Calculated properties

Ag₅HfMg₄ [P4/mmm] / r2SCAN meta-GGA / theoretical SOC-corrected band gap 0.00 eV